DFT (PBE) gives a neutral Ga vacancy (next to 1 S and 3 Te) in Ga2Te2S [Cc] (40-atom cell, from the pure elements) an E_f of 1.70 eV.

DFT (PBEsol) predicts that a V_{Si}× center (next to 1 Ge, 1 Si and 2 Sn) in Sn₂GeSi₅ [P-42m] (pure-element reservoirs, 32-atom supercell) has an E_f of 1.96 eV.

DFT (r2SCAN) predicts that a V_{Se}× center in a sheet of GaSe (supercell of 36 atoms, under selenium-rich conditions) (remark: doubtful: it includes the strain energy of another functional's geometry) has an E_f of 3.11 eV.

PET-OMAD-S (machine-learned potential) gives a neutral Pt vacancy in ZrPtSi [Pnma] (24-atom cell, from the pure elements) an E_f of 3.10 eV.

SevenNet-l3i5 (machine-learned potential) predicts that a Fᵢ× center in altaite (PbTe) (supercell of 32 atoms, under tellurium-rich conditions) has an E_f of -2.51 eV.

PBE+D3(BJ) gives a V_{Ti}× center in HfTiSe₄ [P-3m1] (pure-element reservoirs, 24-atom supercell) an E_f of 5.80 eV.

DFT (LDA) predicts that a V_{S}× center (site 2 of 3) in Mo₂S₃Se [Pmm2] (pure-element reservoirs, 24-atom supercell) (remark: doubtful: it includes the strain energy of another functional's geometry) has an E_f of 3.66 eV.

DFT (LDA) predicts that a V_{O}× center in calcite-type InBO₃ [R-3c] (pure-element reservoirs, 40-atom supercell) (remark: doubtful: it includes the strain energy of another functional's geometry) has an E_f of 6.14 eV.

SevenNet-0+D3(BJ) (machine-learned potential) predicts that a Scᵢ× center in ScInO₃ [P6₃/mmc] (pure-element reservoirs, 30-atom supercell) has an E_f of -0.44 eV.

PET-OMat-S (machine-learned potential) gives a Gaᵢ× center in InGa₃AlAs₅ [Cm] (pure-element reservoirs, 30-atom supercell) an E_f of 2.05 eV.

PBE+D3 gives a V_{Sb}× center in rhombohedral Sb₂Se₃ (supercell of 35 atoms, under selenium-rich conditions) (remark: doubtful: it includes the strain energy of another functional's geometry) an E_f of 0.95 eV.

DFT (PBE) gives a Ta_{Si}× center (site 1 of 3) in TaSiC₂ [P3m1] (pure-element reservoirs, 36-atom supercell) an E_f of -0.09 eV.